Within r2SCAN+rVV10, glassy HfO2–Al2O3–Ta2O5 (91.3 mol% HfO2, 4.9 mol% Al2O3, 3.8 mol% Ta2O5) (remark: a learned potential made the glass) is found to have a mass density of 8.959 g/cm^3, a Young's modulus of elasticity of 151 GPa, a cation coordination number (mean) of 6.25, an average bond length of 2.078 angstrom and an energy of formation ΔEf of -3.63 eV atom⁻¹.